r²SCAN+rVV10 with HSE06 band edges gives S vacancy in C20H10BF2N3S4 (P-1) (site 2i at 0.32 0.04 0.89, in equilibrium with the phases into which the crystal would decompose) (remark: further charges may be stable) a formation energy with the Fermi level at midgap of 3.50 eV.
hybrid DFT (HSE06) predicts that C substituting for N in ordered Sc₀.₁₂₅Ga₀.₈₇₅N (Cm, no. 8) (Wyck. 2a, frac. coords. 0.69 0 0.0) (remark: further charges may be stable) has a transition level (+3/0) above Ev of 0.50 eV, a transition level (+3/0) below Ec of 2.88 eV, an acceptor level (0/-1) above Ev of 1.00 eV and an acceptor level (0/-1) below Ec of 2.38 eV.
PBE0 predicts that Mg on B's site next to a vacancy of N in h-BN (P63/mmc) has a donor level (+1/0) above Ev of 1.18 eV, an acceptor level (0/-1) above Ev of 4.71 eV and a double acceptor level (-1/-2) above Ev of 5.81 eV.
r²SCAN with HSE06 band edges predicts that the Se self-interstitial in copper selenophosphate (I4̄2m, no. 121) (at the defect's most favorable μ limit) (remark: further charges may be stable) has a ΔEf(q = 0) with the Fermi energy at the VBM of 2.52 eV, a ΔEf(q = -1) with the Fermi energy at the VBM of 3.66 eV and a ΔEf(q = -2) with the Fermi energy at the VBM of 4.60 eV.